We ran HSE on a near-interface C dangling bond backed by three Si, SiO2 on the polar faces of 4H-SiC, model 3 (depth 0.9 Å in the 4H-SiC, SiO2 on C-face (000-1), interface 2) (remark: one site in one model; this method failed its lab check) and found that its thermodynamic transition level ε(0/-1) relative to the 4H-SiC valence band maximum is 1.72 eV.